First-principles data

| Crystal | Symmetry | experimental value | Functional | Result |
|---|---|---|---|---|
| ilmenite-type MgSnO3 | - | - | PET-MAD-S 1.6 (machine-learned potential) | G_VRH 86.86 GPa; Hill-averaged Young's modulus 220.4 GPa; elastic tensor component C11 307.0 GPa; elastic tensor component C12 128.0 GPa; elastic tensor component C13 80.79 GPa; elastic tensor component C33 252.3 GPa |
| ordered Sn0.5Ge0.5 | #216 | - | PBEsol | G_VRH 30.92 GPa; Hill-averaged Young's modulus 77.52 GPa; elastic tensor component C11 81.83 GPa; elastic tensor component C12 37.64 GPa; elastic tensor component C44 38.74 GPa |
| TaMoN2 | #164 | - | PET-OMat-S (machine-learned potential) | G_VRH 204.5 GPa; Hill-averaged Young's modulus 511.2 GPa; elastic tensor component C11 521.5 GPa; elastic tensor component C12 213.0 GPa; elastic tensor component C13 227.5 GPa; elastic tensor component C33 720.7 GPa |
| ZnIn6SiN8 | #6 | - | GFN1-xTB (tight binding) | G_VRH 28.69 GPa; Hill-averaged Young's modulus 75.82 GPa; Poisson's ratio (Hill) 0.322; longitudinal sound velocity vl (polycrystalline) 4.391 km s⁻¹; S-wave velocity of the polycrystalline material 2.252 km s⁻¹; θD^el 295.5 K |
| RuO2 | P42/mnm | - | PET-MAD-S 1.6 (machine-learned potential) | G_VRH 108.6 GPa; Hill-averaged Young's modulus 283.8 GPa; elastic tensor component C11 292.3 GPa; elastic tensor component C12 221.8 GPa; elastic tensor component C13 173.1 GPa; elastic tensor component C33 514.8 GPa |
| Li4Co4PAs3 | Amm2 | - | MACE-MPA-0 (machine-learned potential) | G_VRH 34.57 GPa; Hill-averaged Young's modulus 87.49 GPa |
| Ru4Ir3 | #166 | - | PET-OMat-S (machine-learned potential) | G_VRH 203.1 GPa; Hill-averaged Young's modulus 501.0 GPa; elastic tensor component C11 621.4 GPa; elastic tensor component C12 184.4 GPa; elastic tensor component C13 138.7 GPa; elastic tensor component C33 652.4 GPa |
| CdInAlO4 | #160 | - | MACE-MPA-0 (machine-learned potential) | G_VRH 42.13 GPa; Hill-averaged Young's modulus 115.1 GPa; elastic tensor component C11 198.4 GPa; elastic tensor component C12 103.5 GPa; elastic tensor component C13 107.8 GPa; elastic tensor component C33 273.1 GPa |
| ordered In0.2Al0.8P | #160 | - | PET-OMAD-S (machine-learned potential) | G_VRH 38.78 GPa; Hill-averaged Young's modulus 99.88 GPa; elastic tensor component C11 137.4 GPa; elastic tensor component C12 52.63 GPa; elastic tensor component C13 43.87 GPa; elastic tensor component C33 150.8 GPa |
| Y2AlN3 | #71 | - | PET-MAD-S 1.6 (machine-learned potential) | G_VRH 108.6 GPa; Hill-averaged Young's modulus 268.5 GPa; Poisson's ratio (Hill) 0.236; longitudinal sound velocity vl (polycrystalline) 7.655 km s⁻¹; S-wave velocity of the polycrystalline material 4.500 km s⁻¹; θD^el 635.9 K |
| 1T-HfS2 | P-3m1 | - | PBE+D3(BJ) | G_VRH 29.02 GPa; Hill-averaged Young's modulus 70.20 GPa; elastic tensor component C11 147.1 GPa; elastic tensor component C12 27.28 GPa; elastic tensor component C13 8.43 GPa |
| fluorite-type CoSi2 | #225 | Young's modulus = 160 GPa, C11 = 225 GPa (single crystal, 298 K, ultrasonic), C12 = 138 GPa (single crystal, 298 K, ultrasonic), C44 = 84 GPa (single crystal, 298 K, ultrasonic) | MACE-MPA-0 (machine-learned potential) | G_VRH 72.92 GPa; Hill-averaged Young's modulus 194.4 GPa; elastic tensor component C11 240.9 GPa; elastic tensor component C12 169.9 GPa; elastic tensor component C44 117.6 GPa |